With HSE06, we obtain for Hf4NiPd7Al4 [P-43m] a volume of 16.0 Å³/atom. Calculations on Fe13Ge3 [Pm-3m] (uniaxial strain ∥ [110]: +0.75%) with PBEsol yield a volume of 11.2 Å³/atom.